Computed values

monoclinic Rb₂K₃Cl₅ (space group C2/m) by PBE0@PBE -> computed direct band gap 7.415 eV
SnO2 (space group P3121) by PBEsol -> computed direct band gap 1.823 eV; vs experiment: SnO2 (rutile, P42/mnm): band gap = 3.7 eV
trigonal MgCdSSe (space group P3m1) by HSE06@PBE -> computed direct band gap 2.188 eV
SrCd2P2, (0001) film, about 15 Å thick (on the ordered crystal's own axes), with Mg for the outermost Cd by GLLB-SC -> computed direct band gap 1.918 eV
trigonal Al₂NP (space group P3m1), (112̄0) surface plane, 3.5 Å film by HSEsol -> computed direct band gap 3.647 eV
chalcopyrite copper aluminum diselenide, (110) surface plane, 10.0 Å film by r2SCAN0 -> computed direct band gap 3.367 eV; vs experiment: bulk CuAlSe2 (I-42d): band gap = 2.7 eV
trigonal In₂SeS (space group P3m1), free-standing 2D crystal, 1 layer by PBEsol+D3(BJ) -> computed direct band gap 1.743 eV
cubic Sr₂InPO₆ (space group Fm3̄m) by HSE06@PBE -> computed direct band gap 3.287 eV
ZB indium arsenide, (110) surface plane, 17.2 Å film by PBE -> computed direct band gap 0.374 eV; vs experiment: bulk InAs (F-43m): band gap = 0.35 eV (bulk)
monoclinic Li₂GaAlO₄ (space group C2/m), (010) surface plane, 5.8 Å film by PBE -> computed direct band gap 3.113 eV
orthorhombic Si₃GeSn₂ (space group Imm2), (100) surface plane, 4.1 Å film, hydrogen-capped by PBEsol -> computed direct band gap 1.356 eV
monoclinic Sb₄SeS₅ (space group Cm), free-standing 2D crystal, 2 layers by PBE0@PBE -> computed direct band gap 1.216 eV
orthorhombic Sc₃In₂N₅ (space group Immm), (010) surface plane, 6.9 Å film by RPBE -> computed direct band gap 0.916 eV
monoclinic SnPtSe₄ (space group P2/m), free-standing 2D crystal, 1 layer by optB88-vdW -> computed direct band gap 1.221 eV
Sc5AlN6 (space group P31m), (10-10) surface, 5.4 Å film by PBEsol -> computed direct band gap 0.979 eV
tetragonal GaAl₄As₅ (space group I4̄), (100) surface plane, 18.0 Å film by HSE06 -> computed direct band gap 1.241 eV
Sb2Se3 (space group Pnma), sheet, 3 layers by PBE+D3 -> computed direct band gap 0.797 eV; vs experiment: bulk Sb2Se3 (orthorhombic, Pnma): smallest direct gap = 1.17 eV (298 K)
tetragonal zirconia, (101) surface plane, 8.8 Å film by LDA -> computed direct band gap 3.669 eV; vs experiment: ZrO2 (tetragonal, P42/nmc): smallest direct gap = 5.87 eV (film, nanostructure, 5 nm layers in Al2O3 nanolaminate, Al2O3 absorption subtracted, optical transmission and reflection)
4H-SnSe2 (space group P63mc), sheet, 5 layers by LDA -> computed direct band gap 0.538 eV; vs experiment: SnSe2 (phase not stated): smallest direct gap = 1.97 eV (single crystal, 77 K, allowed direct transitions, n-type, optical absorption)
Sc2Ge2S5 (space group P-3m1), sheet, 1 layer by GLLB-SC -> computed direct band gap 1.604 eV
GeBi2Te4 (space group R-3m) by HSEsol -> computed direct band gap 0.860 eV; vs experiment: band gap = 0.18 eV
monoclinic InAlGa₂S₆ (space group Cm), (010) surface plane, 5.5 Å film by PW91 -> computed direct band gap 1.594 eV
kesterite Ag₂ZnSiSe₄, (100) surface plane, 12.0 Å film by optB88-vdW -> computed direct band gap 1.337 eV
rhombohedral Sn₂GeSi (space group R3m), (112̄0) surface plane, 8.6 Å film, hydrogen-capped by HSE06 -> computed direct band gap 1.716 eV
Al4PAs2Sb (space group Cm), (010) surface, 8.1 Å film by LDA -> computed direct band gap 1.231 eV
WMo2S6 (space group Cm) by r2SCAN -> computed direct band gap 1.004 eV
tetragonal Ca₃CdO₄ (space group P4/mmm), (110) surface plane, 11.9 Å film by HSE06 -> computed direct band gap 3.578 eV
trigonal InAlPAs (space group P3m1), (112̄0) surface plane, 4.1 Å film by HSE06@PBE -> computed direct band gap 2.759 eV
orthorhombic GaCl₂ (gallium dichloride) (space group Pnna), (001) surface plane, 9.5 Å film by PBEsol -> computed direct band gap 3.723 eV
monoclinic GeSi₂N₄ (space group P2₁/m), (010) surface plane, 7.5 Å film by PBE0@PBE -> computed direct band gap 2.941 eV
B4 magnesium selenide, (101̄0) surface plane, 14.6 Å film by PBEsol+D3 -> computed direct band gap 2.545 eV; vs experiment: bulk MgSe (zincblende, F-43m): band gap = 4.0 eV
RbK5Cl6 (space group C2/m), (010) surface, 13.4 Å film by HSE06@PBE -> computed direct band gap 5.658 eV